Calculated properties

amorphous SiO2 with 4.1 OH per nm², band of the C-C stretch of CH3 bonded to C (mixed with the rock of CH3 bonded to C; the higher in wavenumber of 2 such; 2 modes per cell) at the reacting site after the step O-H* + O-Hf(NEtMe)3* → (O)2Hf(NEtMe)2* + HNEtMe (earlier: Hf(NEtMe)4 binds at O-H and loses NEtMe as HNEtMe), 1.5 nm² cell by rev-vdW-DF2 (remark: such values missed their lab check in r2SCAN+rVV10; one small patch, and a learned potential made the glass; the product may have lower forms) → harmonic wavenumber (intensity-weighted mean) 1044 cm-1